{"compound": "amorphous InGaZnO4 of low density (5.24 g/cm³)", "system": "hydroxyl's H at interstitial H (charge +1)", "method": "HSE06 on r2SCAN geometries", "remark": "such values missed their lab check, which had only other elements; a learned potential made the glass; some sites aren't minima in HSE06; some sites include a lasting rearrangement of the glass", "unsigned quadrupolar coupling C_Q of the ²H nucleus, average of the 6 sites where its oxygen atom has bonds to 2 In and 1 Zn [MHz]": 0.264, "unsigned quadrupolar coupling C_Q of the ²H nucleus, average of the 3 sites where its oxygen atom has bonds to 1 In and 1 Ga [MHz]": 0.265, "size of the quadrupole coupling C_Q of ²H (mean over the 3 sites where its O is bonded to 1 In, 1 Ga and 1 Zn) [MHz]": 0.273, "unsigned quadrupolar coupling C_Q of the ²H nucleus, average of the 3 sites where its oxygen atom has bonds to 1 In and 2 Zn [MHz]": 0.289}
{"compound": "TiCl4 adsorbed on fluorinated monoclinic HfO2(-111), with 18.3 F per nm²", "system": "coverage 0.76 per nm², intact", "method": "RPBE-D3//r2SCAN+rVV10", "remark": "not checked against measurements; partly dissociated, with a bond stretched by over 18%; the surface is metastable, as it has a lower form; a bond of the surface opens", "electronic adsorption energy ΔE_ads, exothermic negative [eV]": -0.37}
{"compound": "gas-phase ion-pair formation e⁻ + HfCl2(NEt2) → HfCl(NEt2)⁺ (rearranged) + Cl⁻ + e⁻", "method": "ωB97M-V//ωB97X-D3(BJ)", "remark": "not checked against measurements", "minimum energy thermochemically required for the reaction at 0 K [eV]": 7.72}
{"compound": "V_O–N complex near the a-Al2O3/bixbyite In2O3(001) interface", "system": "7.3 Å into the bixbyite In2O3 from interface 1", "method": "r²SCAN", "remark": "one site in one model; includes a wider rearrangement of the stack; not checked against measurements", "nitrogen binding energy relative to the gas-phase atom (Fermi level at the valence-band maximum of In2O3 in the bixbyite structure, positive if favourable) [eV]": 1.95}
{"compound": "SrNi2Ge", "space_group": "P63/mmc", "method": "RPBE", "remark": "not checked against measurements", "product of bulk resistivity and electron mean free path for current along a, with constant mean free path [×10⁻¹⁶ Ω m²]": 7.72, "ρλ along the c axis at constant λ [×10⁻¹⁶ Ω m²]": 79.2, "ρλ averaged over directions at constant λ [×10⁻¹⁶ Ω m²]": 11.0}
{"compound": "H-terminated 4H-SiC(0001) (one H per surface Si atom)", "system": "etch step (*C)3SiH + H(g) → (*C)2SiH2 + *C• (H• breaking the Si-C back bond, from the Si side), 0.98 nm² cell", "method": "HSE06-D3(BJ)//r2SCAN+rVV10 with a ωB97M-V cluster correction", "remark": "not checked against measurements; on the hexagonally stacked one of this polytype's two terraces", "binding energy of the reactant to the surface (negative if bound) [eV]": 0.05, "reaction energy ΔE_r (product relative to isolated reactants) [eV]": 0.58}
{"compound": "gas-phase dissociative electron attachment e⁻ + TeMe(SMe) → TeMe⁻ + SMe", "method": "B2GP-PLYP-D3(BJ)//ωB97X-D3(BJ)", "remark": "not checked against measurements", "minimum energy thermochemically required for the reaction at 0 K [eV]": 0.52}
{"compound": "2H-MoS2", "space_group": "P63/mmc", "system": "Cl on the S site (Cl_S), 2H polytype, at the measured lattice, charge +1, atom: S with 3 Mo at 2.40 Å, 3.1 Å from the defect", "method": "r2SCAN ΔSCF", "remark": "such values missed their lab check, which had only other elements", "ΔE_B(S 2p) relative to the perfect crystal [eV]": 0.47, "initial-state component of the sulfur 2p XPS chemical shift, referenced to the defect-free host [eV]": 0.47, "final-state relaxation contribution to the S 2p BE shift from the perfect-lattice value [eV]": 0.00}
{"compound": "HfIr3", "space_group": "Pm-3m", "system": "averaged over orientations, single crystal with fully diffuse surfaces", "method": "r2SCAN + SOC + a Boltzmann size-effect model", "remark": "not checked against measurements; its bulk resistivity comes from a calculation that missed its lab check", "ρ_film (5 nm, 295 K) [μΩ cm]": 22.3, "ρ_film (10 nm, 295 K) [μΩ cm]": 17.8, "ρ_film (20 nm, 295 K) [μΩ cm]": 15.5, "ρ_film (50 nm, 295 K) [μΩ cm]": 14.0}
{"compound": "alpha-cristobalite SiO2 (101) surface bearing 4.9 F per square nanometre", "system": "ligand transfer F* + SiCl3(CH3) → Cl* + SiFCl2(CH3), which hands Cl to a top Si atom (originally bonded to 3 O and 1 F), 1.63 nm² cell", "method": "transition-state theory on ωB97M-V//r2SCAN+rVV10 with a CCSD(T) cluster correction", "remark": "r2SCAN+rVV10 missed its lab check on barriers", "log10 of the reaction rate per free site (s⁻¹) from the gas at 1 Torr and 150 °C": -22.4, "log10 of the reaction rate per free site (s⁻¹) from the gas at 1 Torr and 250 °C": -18.0, "log10 of the reaction rate per free site (s⁻¹) from the gas at 1 Torr and 350 °C": -15.0, "log10 of the first-order rate constant in s⁻¹ for reaction of the adsorbed reactant at 150 °C": -15.1, "log10 of the first-order rate constant in s⁻¹ for reaction of the adsorbed reactant at 250 °C": -10.0, "log10 of the first-order rate constant in s⁻¹ for reaction of the adsorbed reactant at 350 °C": -6.5}
{"compound": "EtSH adsorbed on bare bixbyite In2O3(111)", "system": "coverage 0.56 per nm², reacted: split into C2H5S (on In) and H (on O), 1 S-H bond opened", "method": "HSE06-D3//r2SCAN+rVV10", "remark": "not checked against measurements; other products may be lower", "adsorption energy with surface reaction, referenced to the gas-phase molecule (exothermic negative) [eV]": -2.56}
{"compound": "Si(100)-2×1 saturated with one NH2 and one H per dimer (NH2 groups aligned on one side of the row)", "system": "band of the Hf-N stretch of NH bonded to Hf and Si (mixed with the skeletal bend at Si bonded to N and three Si; one mode per cell) at the reacting site after the step N-H* + HfCl4 → N-HfCl3* + HCl, 1.2 nm² cell", "method": "GGA-PBEsol", "remark": "the product may have lower forms", "average length of the stretching bonds [angstrom]": 1.999}
{"compound": "clean α-Al2O3(0001) slab", "system": "surface Al atom (bonded to 5 O; 1.2 Å below the adsorbate-free surface's top heavy atom) beside reacted SiI4 (split into I3Si (on Al and O) and I (on Al)), coverage 0.73 per nm²", "method": "r2SCAN+rVV10", "remark": "other products may be lower", "minimum Al–O bond length [angstrom]": 1.75, "max. Al-O bond distance [angstrom]": 1.92}
{"compound": "gaseous In(OiPr)", "system": "name: isopropoxoindium", "method": "CCSD(T)//ωB97X-D3(BJ)", "remark": "not checked against measurements", "vertical IE [eV]": 8.65, "adiabatic ionization energy (AIE) [eV]": 8.33, "EA_adiab [eV]": 0.20, "negative-ion vertical detachment energy [eV]": 0.26}
{"compound": "the gas-phase reaction AsH2(OEt) → AsH2(OH) + C2H4", "method": "PBE0-D3(BJ)", "remark": "not checked against measurements", "heat of reaction at 298 K (ΔH, negative if exothermic) [kJ/mol]": 80.2, "ΔrS(298 K, 1 bar) [J/(mol K)]": 156}
{"compound": "the reaction Si3H8* → SiH3SiH2* + SiH3* on Si-terminated tetragonal MoSi2(112) precovered with 12.1 O per nm²", "system": "1.24 nm² cell", "method": "rev-vdW-DF2", "remark": "this method missed its lab check on clean surfaces' barriers; the layer has a lower arrangement that the search missed; the surface itself rearranges; may include a further rebuilding of the surface; a lower path, on which other bonds change too, may exist; only an estimate, as no saddle converged", "apparent activation energy relative to the gas-phase reactant [eV]": 0.45}